First-principles data

| compound | symmetry | case | theory | remark | calculated band gap [eV] | measured |
|---|---|---|---|---|---|---|
| tetragonal NiPd3 | I4/mmm | (100)-oriented surface, 7.6 Å thick film | LDA | - | 0.00 | - |
| rhombohedral Bi2AuSb | R-3m | (10-10)-oriented surface, 7.4 Å thick film | r2SCAN | - | 0.00 | - |
| Sc5CN4 | I4/m | (001) surface, 4.5 Å film | TM | - | 0.00 | - |
| rhombohedral CrB2 | R-3m | (11-20)-oriented surface, 8.7 Å thick film | TM | - | 0.00 | bulk CrB2 (P6/mmm): band gap 0 eV (a metal, no gap) |
| rhombohedral TeSe2 | R-3m | 2D sheet, 5L | PBEsol | doubtful: the gap is so narrow that the bands may be crossed or inverted | 0.14 | - |
| orthorhombic Ca2Cs2H2Cl3F | Fmmm | - | HISS | - | 5.15 | - |
| tetragonal AcOBr | P4/nmm | - | HSE12s | - | 5.62 | - |
| tetragonal Ni5Cr | P4/mmm | - | r2SCAN | - | 0.00 | - |
| tetragonal AlMoTi2 | P4/mmm | (110)-oriented surface, 6.8 Å thick film | HSE06 | - | 0.00 | - |
| tetragonal Al5Rh4Ru | P4/mmm | (110)-oriented surface, 4.2 Å thick film | HSE12 | - | 0.00 | - |
| NbTi2Te6 | C2/m | - | HSE06 | - | 0.00 | - |
| rhombohedral GaVO2 | R-3m | (11-20)-oriented surface, 5.5 Å thick film | HSE06 | - | 0.00 | - |